Simulation summary

When the etch step (*O)3SiF + HF(g) + NH3(g) → (*O)2SiF2 + *OH + NH3(g) (HF breaking the Si-O back bond, with NH3 as the proton's relay) on α-cristobalite SiO2(101) with 4.9 F per nm² (1.63 nm² cell) is calculated with rev-vdW-DF2//r²SCAN+rVV10 (remark: not checked against measurements), the total adsorption energy of the two co-adsorbed reactants (negative for exothermic adsorption) is -1.05 eV, the ΣE(isolated products) − ΣE(isolated reactants) is -0.30 eV, the energy change on forming the adsorbed products from the separated reactants is -0.73 eV and the desorption energy of the gas-phase product is 0.43 eV.

We ran ωB97M-V//r²SCAN+rVV10 on the etch step (*N)2Si(OH)2 + H2O(g) + NH3(g) → (*N)Si(OH)3 + *NH + NH3(g) (H2O breaking the Si-N back bond, with NH3 as the proton's relay; once the site has reacted with 1 H2O; the site also has a dative bond to *NH2) on β-Si3N4(0001) surface with 6.0 NH2 and 6.0 NH groups per nm² (1.50 nm² supercell) (remark: not checked against measurements) and found that its total adsorption energy of both molecules before reaction, negative if bound is -0.93 eV.

We ran HSE06-D3(BJ)//r²SCAN+rVV10 with a ωB97M-V cluster correction on the etch step (*Ge)(*Si)Si(OH)2 + H2O(g) + H2O(g) → (*Si)Si(OH)3 + *GeH + H2O(g) (H2O breaking the Si-Ge back bond, with a second H2O as the proton's relay; once the site has reacted with 1 H2O) on Si0.5Ge0.5(100)-(2×1), with one H on each dimer atom (at the Si that starts bonded to O at 1.64, O at 1.65, Si at 2.36 and Ge at 2.40 Å, whose 2.40 Å bond breaks, 1.22 nm² cell) (remark: not checked against measurements; one random arrangement of the alloy) and found that its total adsorption energy of the two co-adsorbed reactants (negative for exothermic adsorption) is -0.98 eV, its ΣE(isolated products) − ΣE(isolated reactants) is -0.72 eV, its energy change on forming the adsorbed products from the separated reactants is -1.02 eV and its desorption energy of the gas-phase product is 0.30 eV.